First-principles data

NaYIn₂Cl₆ (R3); r2SCAN (remark: without LO-TO splitting); highest Γ-point phonon frequency: 275 cm⁻¹
Ca₂Bi₂O₇ (C2/m); PET-OMat-S (machine-learned potential) (remark: without LO-TO splitting); highest Γ-point phonon frequency: 673 cm⁻¹
L-Mg₂NF, under biaxial strain of -1% in the (110) plane; PBEsol (remark: without LO-TO splitting); highest Γ-point phonon frequency: 579 cm⁻¹
YAg₃Ge (P4mm); PBEsol (remark: without LO-TO splitting); highest Γ-point phonon frequency: 235 cm⁻¹
BaSeSO₆ (R3), +1.6% biaxial strain parallel to (0001), zero out-of-plane strain; HSE06+D3 (remark: doubtful: a control may not isolate what it is meant to, or may not be quite as described; without LO-TO splitting); highest Γ-point phonon frequency: 1261 cm⁻¹
Ag5AuCu2 (I4/mmm); EAM (force field) (remark: without LO-TO splitting); highest Γ-point phonon frequency: 204 cm⁻¹
KAgZrF₆ (P312); PBEsol (remark: without LO-TO splitting); highest Γ-point phonon frequency: 556 cm⁻¹
Al₆As₅Sb (P4̄m2), at 1 GPa; PBEsol (remark: without LO-TO splitting); highest Γ-point phonon frequency: 381 cm⁻¹
L12 Pt3Ni (Pm-3m), +4.5% shear strain between [110] and [001]; MACE-MPA-0 (machine-learned potential) (remark: without LO-TO splitting); highest Γ-point phonon frequency: 201 cm⁻¹
ZnGaAlSe₃Te (P1); PBEsol (remark: without LO-TO splitting); highest Γ-point phonon frequency: 354 cm⁻¹
V₂Pd₈NiRu (C2/m), uniaxially strained by +0.8% along [010]; r2SCAN (remark: without LO-TO splitting); highest Γ-point phonon frequency: 241 cm⁻¹
In₃BN₂P₂ (P4̄m2), under biaxial strain of +1.5% in the (001) plane; PBEsol (remark: without LO-TO splitting); highest Γ-point phonon frequency: 625 cm⁻¹